Calculated properties

[hybrid DFT (HSE06)] LaC3O6H3 [R3m, no. 160]: calculated direct band gap = 6.162 eV
[HISS] Mg2C3 [C2/m, no. 12], (100)-plane biaxial strain: +1.5%: calculated direct band gap = 3.213 eV, energy relative to the unstrained structure = 2.099 meV per atom, ⟨σ∥⟩ (tension positive) = 2.029 GPa
[hybrid DFT (HSE06)] BaO [P63mc], on the lattice of PbO: calculated direct band gap = 4.414 eV; vs measured: unstrained BaO (NaCl type, Fm-3m): smallest direct gap = 3.98 eV (single crystal, 2 K, direct gap at X point)
[hybrid DFT (HSE06)] InAl3P3As [Pmm2, no. 25], under biaxial strain of +1.5% in the (001) plane, other dimensions fixed: calculated direct band gap = 2.252 eV